First-principles data

crystal  space group  case  method  remark  result
wurtzite gallium(III) nitride  -  point defect Mg_Ga  DD-RSH-CAM  -  d_min(Mg–N), q = 0 2.00 angstrom; Mg displacement from the ideal lattice site, charge state 0 0.05 angstrom
monoclinic GaAl7N8  #8  point defect Mg_i, alloy with ordered site occupancies  DD-RSH-CAM  this charge state isn't settled  d_min(Mg–N), q = -1 1.98 angstrom; d_min(Mg–N), q = -2 2.05 angstrom
orthorhombic silicon carbodiimide nitride  #41  point defect Mg_Si  HSE06  this charge state isn't settled  d_min(Mg–N), q = -1 1.94 angstrom; Mg displacement from the ideal lattice site, charge state -1 0.36 angstrom; d_min(Mg–N), q = -2 1.97 angstrom; Mg displacement from the ideal lattice site, charge state -2 0.27 angstrom
monoclinic Al7BN8  #8  point defect Mg_B, alloy with ordered site occupancies  HSE06  -  d_min(Mg–N), q = 0 2.03 angstrom; Mg displacement from the ideal lattice site, charge state 0 0.19 angstrom; d_min(Mg–N), q = -1 2.06 angstrom; Mg displacement from the ideal lattice site, charge state -1 0.10 angstrom
monoclinic YAl3N4  #8  point defect Mg_Y, alloy with ordered site occupancies  r2SCAN  -  d_min(Mg–N), q = +1 1.95 angstrom; Mg displacement from the ideal lattice site, charge state +1 0.44 angstrom; d_min(Mg–N), q = 0 2.01 angstrom; Mg displacement from the ideal lattice site, charge state 0 0.15 angstrom
monoclinic ScAl7N8  #8  point defect Mg_i, alloy with ordered site occupancies  r2SCAN  this charge state isn't settled  d_min(Mg–N), q = +2 2.00 angstrom; d_min(Mg–N), q = +1 2.03 angstrom; d_min(Mg–N), q = -1 1.98 angstrom